Simulation summary

TaNb4N5 (P-6m2), Ti substituting for Ta, 1 in 4 by DFT-PBEsol → ΔE$_{sub}$ -0.55 eV
monoclinic GeSi$_3$Ta$_2$Ti$_2$ (Pm), substitutional indium impurity at the germanium site (InGe), 1 in 4 by rev-vdW-DF2 (remark: doubtful: it includes the strain energy of another functional's geometry) → ΔE$_{sub}$ 0.90 eV
monoclinic Se$_5$Te$_3$W$_4$ (Pm), substitutional tantalum impurity at the tungsten site (TaW) (site 2 of 4), 1 in 8 by rVV10 → ΔE$_{sub}$ -0.78 eV
trigonal PtS$_4$Sn (P3m1), substitutional bismuth impurity at the platinum site (BiPt), 1 in 4 by PET-OMat-S (machine-learned potential) (remark: doubtful: it includes the strain energy of another functional's geometry) → ΔE$_{sub}$ 1.22 eV